DFT results

GaCuHfSc (F-43m) was studied in GGA-PBEsol, where its lowest zone-center optical phonon frequency (negative if imaginary) equals 86.98 cm^-1.
Ta3W2Mo (P3m1) was studied in EAM (force field), where its lowest zone-center optical phonon frequency (negative if imaginary) equals 113.5 cm^-1.
Within GGA-PBEsol, Cd₃LiRbO₄ (Cm) is found to have a lowest zone-center optical phonon frequency (negative if imaginary) of 61.41 cm^-1.
Al₂Ni₃PdHf₂ (P3m1) was studied in PET-OMat-S (machine-learned potential), where its lowest zone-center optical phonon frequency (negative if imaginary) equals 94.44 cm^-1.
Within GGA-PBEsol, AlGaAsSb (R3m) is found to have a lowest zone-center optical phonon frequency (negative if imaginary) of 38.69 cm^-1.
scheelite VTmO₄ was studied in PET-OMat-S (machine-learned potential), where its lowest zone-center optical phonon frequency (negative if imaginary) equals 107.6 cm^-1.
Y3Ru2Ni (P4/mmm) was studied in GGA-PBEsol, where its lowest zone-center optical phonon frequency (negative if imaginary) equals 66.26 cm^-1.
Within PET-OMat-S (machine-learned potential), Pt₄Rh₄V (I4/mmm) is found to have a lowest zone-center optical phonon frequency (negative if imaginary) of 98.85 cm^-1.